| formula | space group | method | remark | formation energy [eV per atom] |
|---|---|---|---|---|
| PdCrO₂ | No. 12 | SCAN | doubtful: it includes the strain energy of another functional's geometry | -1.82 |